DFT results

Task: estimate the HSE06 result for CaPdAg (Imma, No. 74).
Answer: bulk modulus 73 GPa

Q: What does SevenNet-0 (machine-learned potential) give for RuCo₂Ag (P3m1, No. 156)?
A: The bulk modulus is 215 GPa.

Q: What does r2SCAN give for Ga₂GeSe (I-42d, No. 122)?
A: The bulk modulus is 60 GPa.

Task: estimate the HSE12 result for Li4Sr4BiSb3 (I4mm).
Answer: bulk modulus 35 GPa

Task: estimate the PET-OMat-S (machine-learned potential) result for CoPtNiSi3 (R3m).
Answer: bulk modulus 148 GPa

Q: What does SevenNet-l3i5+D3(BJ) (machine-learned potential) give for Mg₂GeSiO₆ (P2₁/c, No. 14)?
A: The bulk modulus is 205 GPa.

Task: estimate the MACE-MPA-0 (machine-learned potential) result for Hf6PtP2 (P-62m).
Answer: bulk modulus 152 GPa

Q: What does r2SCAN give for Ti₂PdSiGe (Pmc2₁, No. 26)?
A: The bulk modulus is 158 GPa.